{"formula": "Sr2PdCu", "sg": "R3m", "xc": "r2SCAN+rVV10", "layer thickness d (between outermost atomic centres) [Å]": 3.80, "relaxation strain of the exfoliated layer [%]": 0.8, "layer-to-layer distance in the crystal [Å]": 7.73, "shortest interlayer contact [Å]": 4.56}
{"formula": "ordered CoTeBr₀.₅Cl₀.₅", "sg": "Pmm2, #25", "xc": "r2SCAN+rVV10", "layer thickness d (between outermost atomic centres) [Å]": 5.41, "relaxation strain of the exfoliated layer [%]": -0.2, "layer-to-layer distance in the crystal [Å]": 7.29, "shortest interlayer contact [Å]": 3.67}
{"formula": "SrBiSe₂F", "sg": "P4/nmm, #129", "xc": "r2SCAN+rVV10", "layer thickness d (between outermost atomic centres) [Å]": 11.52, "relaxation strain of the exfoliated layer [%]": -0.4, "layer-to-layer distance in the crystal [Å]": 14.50, "shortest interlayer contact [Å]": 3.44}
{"formula": "RhSe", "sg": "Cmcm, #63", "xc": "r2SCAN+rVV10", "layer thickness d (between outermost atomic centres) [Å]": 2.97, "layer-to-layer distance in the crystal [Å]": 5.65, "shortest interlayer contact [Å]": 3.30}
{"formula": "LuSeI", "sg": "Pmmn, #59", "xc": "r2SCAN+rVV10", "layer thickness d (between outermost atomic centres) [Å]": 6.51, "layer-to-layer distance in the crystal [Å]": 8.80, "shortest interlayer contact [Å]": 4.17}
{"formula": "Ti3NbSe8", "sg": "R-3m", "xc": "r2SCAN+rVV10", "layer thickness d (between outermost atomic centres) [Å]": 3.13, "relaxation strain of the exfoliated layer [%]": 0.0, "layer-to-layer distance in the crystal [Å]": 6.32, "shortest interlayer contact [Å]": 3.76}
{"formula": "InS", "sg": "R3m, #160", "xc": "r2SCAN+rVV10", "layer thickness d (between outermost atomic centres) [Å]": 5.15, "relaxation strain of the exfoliated layer [%]": -0.3, "layer-to-layer distance in the crystal [Å]": 8.12, "shortest interlayer contact [Å]": 3.73}
{"formula": "InTeF", "sg": "P21/m", "xc": "r2SCAN+rVV10", "layer thickness d (between outermost atomic centres) [Å]": 3.92, "layer-to-layer distance in the crystal [Å]": 6.16, "shortest interlayer contact [Å]": 3.59}